Calculated properties

Formula & Space group & Case & Functional & Remark & Result \\
\hline
trigonal HfSSe & P3m1, no. 156 & 2D sheet, 2 layers & LDA & doubtful & E$_{vac}$ − E$_{VBM}$ 5.73 eV \\
Pb6SeTe5 & P2/m & S substituting for Te (site 1 of 3), 1 in 10 & PBEsol & - & unit cell dimension a 7.771 Å; b 4.494 Å; c lattice constant 10.98 Å; mean dopant-site bond length (CN = 6) 3.075 Å; volumetric strain based on volume per atom -1.466 % \\